SnV4O12 [C2] by r2SCAN -> conduction-band effective mass 6.90 m_e